GGA-PBEsol predicts that P substituting for S in antifluorite potassium sulphide (1 of 8 replaced) has a total spin moment per cell of 1.001 μB and a largest single-site spin moment (m_max) of 0.316 μB.
optB88-vdW predicts that In substituting for Ge in germanium disulfide (Ibam, orthorhombic) (-2.4% biaxial strain in the (001) plane, 1/12 doping) (remark: doubtful) has a total spin moment per cell of 0.495 μB and a largest single-site spin moment (m_max) of 0.051 μB.
GGA-PBE gives a neutral missing Si atom (site 2 of 2) in InSi₂TaO₈ (I4̄m2, tetragonal) (36-atom simulation cell) a total spin moment per cell of 4.001 μB and a largest single-site spin moment (m_max) of 0.630 μB.
LDA gives a neutral Se-on-Mn antisite defect in Mn₂SSe (R3̄m, rhombohedral) (28-atom simulation cell) (remark: doubtful: the moment doesn't fit the electron count, so bands are partly filled on this k-mesh) a total spin moment per cell of 1.297 μB and a largest single-site spin moment (m_max) of 4.295 μB.
WC predicts that Zn substituting for B in β-CaB₂H₈ (P4₂/m, tetragonal) (25% Zn-doped) (remark: doubtful) has a total spin moment per cell of 0.197 μB and a largest single-site spin moment (m_max) of 0.005 μB.
PBE0 gives C substituting for N (site 5 of 6) in ScInN₂ (Pmm2, orthorhombic) (16.7% C-doped) (remark: doubtful) a total spin moment per cell of 0.333 μB and a largest single-site spin moment (m_max) of 0.161 μB.
r²SCAN predicts that a neutral Mn vacancy in MnCr2O4 (Fd-3m) (28-atom cell) (remark: doubtful: the moment doesn't fit the electron count, so bands are partly filled on this k-mesh) has a total spin moment per cell of 7.198 μB and a largest single-site spin moment (m_max) of 4.385 μB.
GGA-PBE gives a neutral missing Si atom in β-silicon nitride (28-atom simulation cell) a total spin moment per cell of 3.936 μB and a largest single-site spin moment (m_max) of 0.647 μB.
LDA predicts that Ti substituting for Ga (site 1 of 2) in defect chalcopyrite mercury gallium selenide (I4̄, tetragonal) (25% Ti-doped) has a total spin moment per cell of 0.910 μB and a largest single-site spin moment (m_max) of 0.599 μB.
GGA-PBEsol predicts that a neutral missing B atom (site 2 of 2) in InGaB₂N₄ (I4̄, tetragonal) (32-atom simulation cell) (remark: doubtful) has a total spin moment per cell of 3 μB and a largest single-site spin moment (m_max) of 0.418 μB.
LAK gives Co substituting for Mn in H₂MnO₂ (C2/m, monoclinic) (1 of 6 replaced) a total spin moment per cell of 2 μB and a largest single-site spin moment (m_max) of 4.553 μB.
GGA-PBEsol predicts that a neutral missing Hf atom in hafnium titanate (C2/m, monoclinic) (36-atom simulation cell) (remark: doubtful) has a total spin moment per cell of 2 μB and a largest single-site spin moment (m_max) of 0.392 μB.
r²SCAN gives a neutral missing N atom in boron nitride (I4̄m2, tetragonal) (32-atom simulation cell, -2% equibiaxial strain parallel to (001)) a total spin moment per cell of 1 μB and a largest single-site spin moment (m_max) of 0.052 μB.
mBJ predicts that N substituting for O (next to 3 In and 1 Mg) in InGaMgO₄ (R3m, rhombohedral) (25% N-doped) has a total spin moment per cell of 1 μB and a largest single-site spin moment (m_max) of 0.786 μB.
r²SCAN predicts that a neutral missing Re atom in rhenium nitride tetrachloride (I4, tetragonal) (24-atom simulation cell) has a total spin moment per cell of 1 μB and a largest single-site spin moment (m_max) of 0.463 μB.
LDA predicts that a neutral missing Ta atom (site 2 of 2) in LiAgTa₂O₆ (R3, rhombohedral) (40-atom simulation cell) has a total spin moment per cell of 1 μB and a largest single-site spin moment (m_max) of 0.281 μB.